Simulation summary

[B3LYP-D4/C-PCM with 12 explicit outer waters] [IrCl4(H2O)2] in aqueous solution, octahedral, doublet: mean bond length from Ir to Cl = 2.340 Å, mean bond length from Ir to water = 2.058 Å, number of hydrogen bonds donated to the outer waters = 4, number of hydrogen bonds accepted from the outer waters = 3